Calculated properties

When a surface Si atom (bonded to 3 Si, and to Al of the adsorbate; 0.4 Å below the adsorbate-free surface's top heavy atom) beside intact adsorbed AlMeCl2 on clean (100) surface of silicon with p(2×2) ordering of buckled dimers (adsorbed at an areal density of 0.85/nm²) is calculated with HSE06 ΔSCF on r2SCAN+rVV10 geometries (remark: its lab check passed, but had no case like this; at best metastable, as a reacted form is lower), the Si 2p3/2 BE (vs. E<sub>vac</sub> of the adsorbate-free surface, one-point calibration to experiment) is 104.19 eV and the Si 2p3/2 BE shift from the substrate signal is -0.10 eV.